| crystal | symmetry | case | functional | result |
|---|---|---|---|---|
| Al2SrTe4 | I422 | -2.25% biaxial strain in the (001) plane | PBEsol | wavenumber of the lowest-lying optical phonon at the Brillouin zone centre (negative if imaginary) 37.86 cm⁻¹; direction-averaged optical dielectric constant 8.443; orientationally averaged refractive index in the long-wavelength limit 2.906 |
| ordered Sn0.6Ge0.2Si0.2 | R3m | - | LDA | wavenumber of the lowest-lying optical phonon at the Brillouin zone centre (negative if imaginary) 28.90 cm⁻¹ |